We ran DFT-PBEsol on BaAl2TiO6 [R32] and found that its volume is 10.6 Å^3/atom.